First-principles data

crystal & space group & system & method & Mg–Te nearest-neighbour bond length for charge +2 [angstrom] \\
\hline
Bi3SbTe6 & R-3m & interstitial Mg, an ordered alloy & r2SCAN+rVV10 & 2.91 \\